{"compound": "solid CB4F6O (SMILES [O+]#C[B-](B(F)F)(B(F)F)B(F)F)", "system": "molecular crystal, space group P21/c, 8 formula units per primitive cell", "method": "r2SCAN+rVV10//rev-vdW-DF2", "remark": "the same calculation in rev-vdW-DF2 missed its lab check on differences between like compounds; melting and decomposition are ignored", "decimal logarithm of the saturated vapour pressure in Pa at -75 °C": -6.1, "decimal logarithm of the saturated vapour pressure in Pa at -25 °C": -1.6, "decimal logarithm of the saturated vapour pressure in Pa at 25 °C": 1.4, "T_sub at a vapor pressure of 1 Torr [K]": 315}
{"compound": "solid Cu4(C3F5O2)4 (C3F5O2 has SMILES O=C([O-])C(F)(F)C(F)(F)F)", "system": "molecular crystal, space group P-1, 2 formula units per primitive cell, an ordered model of a disordered crystal", "method": "PBE0-D4//rev-vdW-DF2", "remark": "the same calculation in rev-vdW-DF2 missed its lab check on differences between like compounds; melting and decomposition are ignored; this method overstates metal-organics' vapor pressures, on average over tenfold; the crystal's bond lengths may be wrong, to judge by measurements; a very soft mode may overstate the entropy and pressure", "decimal logarithm of the saturated vapour pressure in Pa at 100 °C": -0.1}
{"compound": "solid Ga2(C6H14NO)2(Me)4 (C6H14NO has SMILES CC(C)N([O-])C(C)C)", "system": "molecular crystal, space group P-1, 1 formula unit per primitive cell, hypothetical packing copied from the Al analogue", "method": "r2SCAN-D4//rev-vdW-DF2", "remark": "the same calculation in rev-vdW-DF2 missed its lab check on differences between like compounds; melting and decomposition are ignored; this method overstates metal-organics' vapor pressures, on average over tenfold", "decimal logarithm of the saturated vapour pressure in Pa at 25 °C": -1.9, "decimal logarithm of the saturated vapour pressure in Pa at 100 °C": 2.1, "decimal logarithm of the saturated vapour pressure in Pa at 150 °C": 3.9, "decimal logarithm of the saturated vapour pressure in Pa at 200 °C": 5.3, "T_sub at a vapor pressure of 1 Torr [K]": 374}
{"compound": "solid In2(dmae)2(Me)4", "system": "molecular crystal, space group Pna21", "method": "r2SCAN-D4//rev-vdW-DF2", "remark": "the same calculation in rev-vdW-DF2 missed its lab check on differences between like compounds; melting and decomposition are ignored; this method overstates metal-organics' vapor pressures, on average over tenfold", "decimal logarithm of the saturated vapour pressure in Pa at 25 °C": -0.8, "decimal logarithm of the saturated vapour pressure in Pa at 50 °C": 0.6, "decimal logarithm of the saturated vapour pressure in Pa at 100 °C": 2.9, "decimal logarithm of the saturated vapour pressure in Pa at 150 °C": 4.7, "T_sub at a vapor pressure of 1 Torr [K]": 354}
{"compound": "ZnBr₂ crystal", "system": "framework structure, space group I41/acd, 16 formula units per primitive cell", "method": "PBE0-D4//rev-vdW-DF2", "remark": "the same calculation in rev-vdW-DF2 missed its lab check on differences between like compounds; melting and decomposition are ignored", "decimal logarithm of the saturated vapour pressure in Pa at 25 °C": -11.4, "decimal logarithm of the saturated vapour pressure in Pa at 250 °C": -0.7, "decimal logarithm of the saturated vapour pressure in Pa at 300 °C": 0.5, "decimal logarithm of the saturated vapour pressure in Pa at 350 °C": 1.6, "T_sub at a vapor pressure of 1 Torr [K]": 655}